Formula  Case  Method  Remark  Arrhenius Ea of the reaction from the adsorbed state at 400 °C [eV]  log10[k(400 °C)/s⁻¹] for the adsorbed precursor state reacting
bare W(110) surface  reaction MoCl5 → MoCl4* + Cl* at a full inhibitor layer of hexanethiol (bound by HexSH → C6H13S* + ½ H2; 6.1 per nm²), at a gas pressure of 10 Pa, in a 1.48 nm² simulation cell  transition-state theory on rev-vdW-DF2//r²SCAN+rVV10  not checked against measurements; each molecule is taken to wait as the bound ion; from a constrained structure, not a true saddle; the adsorbed precursor is ionized, so this holds only at about one per cell; the inhibitors move aside, over an unknown barrier; the top may be a constrained point on the way into the layer; with estimated vibrations  4.07  -18.3